Crystal & System & Functional & Remark & Result \\
\hline
solid Dy(C11H24N3)(C5H5)2 (C11H24N3 has SMILES CC(C)[N-]C(=NC(C)(C)C)NC(C)C) & crystal type: molecular, space group: Pbca, formula units per cell: 8 & r2SCAN-D4//rev-vdW-DF2 & the same calculation in rev-vdW-DF2 missed its lab check on differences between like compounds & static sublimation energy (no vibrations) 121.0 kJ/mol; sublimation enthalpy at 298 K (estimated as the static energy minus 2RT) 116.1 kJ/mol; D4 dispersion part of the static sublimation energy 79.5 kJ/mol \\
sublimation 1/2 Al2(CH2SiMe3)4(OiPr)2(s) → AlC11H29OSi2(g) (CH2SiMe3 has SMILES C[Si](C)(C)[CH2-]) & molecular crystal, SG P$\bar{1}$, 2 f.u./primitive cell, hypothetical packing modeled on the In analog & rev-vdW-DF2 & this method missed its lab check on differences between like compounds; this functional's sublimation energies depend on the pseudopotentials & static sublimation energy (no vibrations) 193.7 kJ/mol; sublimation enthalpy at 298 K (estimated as the static energy minus 2RT) 188.7 kJ/mol \\
solid Sm(C5H4SiMe3)3 (C5H4SiMe3 has SMILES C[Si](C)(C)c1cc[cH-]c1) & crystal type: molecular, space group: Pbca, formula units per cell: 8 & rev-vdW-DF2 & this method missed its lab check on differences between like compounds; this functional's sublimation energies depend on the pseudopotentials & static sublimation energy (no vibrations) 152.9 kJ/mol; sublimation enthalpy at 298 K (estimated as the static energy minus 2RT) 147.9 kJ/mol; energy to separate the crystal into unrelaxed molecules 165.4 kJ/mol; energy change of a free molecule on relaxing from its shape in the crystal -12.5 kJ/mol \\
solid Cd(diglyme)(hfac)2 & molecular crystal, space group P$\bar{1}$, Z = 4 in the primitive cell & PBE0-D4//rev-vdW-DF2 & the same calculation in rev-vdW-DF2 missed its lab check on differences between like compounds & static sublimation energy (no vibrations) 117.8 kJ/mol; sublimation enthalpy at 298 K 111.7 kJ/mol; D4 dispersion part of the static sublimation energy 121.4 kJ/mol \\
sublimation Cu3(C4H2F3N2)3(s) → Cu3(C4H2F3N2)3(g) (C4H2F3N2 has SMILES FC(F)(F)c1cc[n-]n1) & molecular crystal, space group P21/c, Z = 8 in the primitive cell & r2SCAN-D4//rev-vdW-DF2 & the same calculation in rev-vdW-DF2 missed its lab check on differences between like compounds & static sublimation energy (no vibrations) 177.9 kJ/mol; sublimation enthalpy at 298 K (estimated as the static energy minus 2RT) 173.0 kJ/mol; D4 dispersion part of the static sublimation energy 94.8 kJ/mol \\
solid Fe(C17H29)(P5) (C17H29 has SMILES CC(C)(C)c1cc(C(C)(C)C)[c-](C(C)(C)C)c1) & molecular crystal, space group P21/c, Z = 4 in the primitive cell & PBE0-D4//rev-vdW-DF2 & the same calculation in rev-vdW-DF2 missed its lab check on differences between like compounds & static sublimation energy (no vibrations) 117.6 kJ/mol; sublimation enthalpy at 298 K (estimated as the static energy minus 2RT) 112.6 kJ/mol; D4 dispersion part of the static sublimation energy 136.8 kJ/mol \\
sublimation Fe2(StBu)2(NO)4(s) → Fe2(StBu)2(NO)4(g) & C2/m phase, molecular solid, 1 formula unit in each primitive cell & r2SCAN+rVV10//rev-vdW-DF2 & the same calculation in rev-vdW-DF2 missed its lab check on differences between like compounds & static sublimation energy (no vibrations) 130.3 kJ/mol; sublimation enthalpy at 298 K 124.8 kJ/mol \\
solid Sr(C13H25N2)2 (C13H25N2 has SMILES CC(=CC(C)=NC(C)(C)C)[N-]C(C)(C)C) & molecular crystal, space group P21/c, 4 formula units per primitive cell & PBE0-D4//rev-vdW-DF2 & the same calculation in rev-vdW-DF2 missed its lab check on differences between like compounds & static sublimation energy (no vibrations) 119.9 kJ/mol; sublimation enthalpy at 298 K (estimated as the static energy minus 2RT) 114.9 kJ/mol; D4 dispersion part of the static sublimation energy 148.7 kJ/mol \\
solid C12H36AsClN2Si4 (SMILES C[Si](C)(C)N([As](Cl)N([Si](C)(C)C)[Si](C)(C)C)[Si](C)(C)C) & molecular crystal, space group Pbca, 8 formula units per primitive cell & PBE0-D4//rev-vdW-DF2 & the same calculation in rev-vdW-DF2 missed its lab check on differences between like compounds & static sublimation energy (no vibrations) 105.2 kJ/mol; sublimation enthalpy at 298 K (estimated as the static energy minus 2RT) 100.3 kJ/mol; D4 dispersion part of the static sublimation energy 126.8 kJ/mol \\
the sublimation Ag3(C8H10F3N2)3(s) → Ag3(C8H10F3N2)3(g) (C8H10F3N2 has SMILES CC(C)(C)c1cc(C(F)(F)F)[n-]n1) & molecular crystal, space group P21/c, 4 formula units per primitive cell, an ordered model of a disordered crystal & PBE0-D4//rev-vdW-DF2 & the same calculation in rev-vdW-DF2 missed its lab check on differences between like compounds & static sublimation energy (no vibrations) 159.9 kJ/mol; sublimation enthalpy at 298 K (estimated as the static energy minus 2RT) 154.9 kJ/mol; D4 dispersion part of the static sublimation energy 213.8 kJ/mol \\
sublimation Li2(C10H18N3)2(s) → Li2(C10H18N3)2(g) (C10H18N3 has SMILES CN(C)Cc1ccc(CN(C)C)[n-]1) & molecular crystal, space group P21/c, Z = 4 in the primitive cell & rev-vdW-DF2 & this method missed its lab check on differences between like compounds; this functional's sublimation energies depend on the pseudopotentials & static sublimation energy (no vibrations) 133.7 kJ/mol; sublimation enthalpy at 298 K (estimated as the static energy minus 2RT) 128.7 kJ/mol; energy to separate the crystal into unrelaxed molecules 141.4 kJ/mol; energy change of a free molecule on relaxing from its shape in the crystal -7.7 kJ/mol \\
solid BiGa(tBu)3(Et)3 & molecular crystal, space group P21/c, 4 formula units per primitive cell & r2SCAN+rVV10//rev-vdW-DF2 & the same calculation in rev-vdW-DF2 missed its lab check on differences between like compounds & static sublimation energy (no vibrations) 127.1 kJ/mol; sublimation enthalpy at 298 K (estimated as the static energy minus 2RT) 122.2 kJ/mol \\
solid Mn(C6H5O)(CO)3 (C6H5O has SMILES [O-]C=C1C=CC=C1) & molecular crystal, space group P21/c, Z = 4 in the primitive cell & r2SCAN-D4//rev-vdW-DF2 & the same calculation in rev-vdW-DF2 missed its lab check on differences between like compounds & static sublimation energy (no vibrations) 97.5 kJ/mol; sublimation enthalpy at 298 K 91.5 kJ/mol; D4 dispersion part of the static sublimation energy 46.9 kJ/mol \\
solid B3S3Br3 (SMILES BrB1SB(Br)SB(Br)S1) & molecular crystal, space group P21/c, Z = 4 in the primitive cell & r2SCAN-D4//rev-vdW-DF2 & the same calculation in rev-vdW-DF2 missed its lab check on differences between like compounds & static sublimation energy (no vibrations) 80.2 kJ/mol; sublimation enthalpy at 298 K 75.6 kJ/mol; D4 dispersion part of the static sublimation energy 55.6 kJ/mol \\
reaction (1/2) Mn2(C8H20O4Sb)4(cr) → MnC16H40O8Sb2(g) & molecular solid crystallizing in P-1, primitive cell containing 1 formula unit & r2SCAN-D4//rev-vdW-DF2 & the same calculation in rev-vdW-DF2 missed its lab check on differences between like compounds & static sublimation energy (no vibrations) 196.8 kJ/mol; sublimation enthalpy at 298 K (estimated as the static energy minus 2RT) 191.9 kJ/mol \\
sublimation 1/2 Ti2(C8H14NO2)2(OiPr)6(s) → TiC17H35NO5(g) (C8H14NO2 has SMILES COCCN=C(C)C=C(C)[O-]) & molecular lattice, sp. gr. P$\bar{1}$, primitive-cell Z = 1, hypothetical packing borrowed from the Zr congener & PBE0-D4//rev-vdW-DF2 & the same calculation in rev-vdW-DF2 missed its lab check on differences between like compounds & static sublimation energy (no vibrations) 103.1 kJ/mol; sublimation enthalpy at 298 K 98.2 kJ/mol \\
sublimation 1/2 Al2(C9H14N2)2(Me)2(s) → AlC10H17N2(g) (C9H14N2 has SMILES CC(C)(C)[N-]Cc1ccc[n-]1) & molecular crystal, space group C2/c, Z = 4 in the primitive cell & PBE0-D4//rev-vdW-DF2 & the same calculation in rev-vdW-DF2 missed its lab check on differences between like compounds & static sublimation energy (no vibrations) 194.4 kJ/mol; sublimation enthalpy at 298 K (estimated as the static energy minus 2RT) 189.5 kJ/mol \\
sublimation 1/2 Ga2(C5H10N)2(Me)4(s) → GaC7H16N(g) (C5H10N has SMILES [NH-]C1CCCC1) & molecular crystal, space group P21, hypothetical packing copied from the Al analogue & rev-vdW-DF2 & this method missed its lab check on differences between like compounds; this functional's sublimation energies depend on the pseudopotentials & static sublimation energy (no vibrations) 152.8 kJ/mol; sublimation enthalpy at 298 K 146.5 kJ/mol \\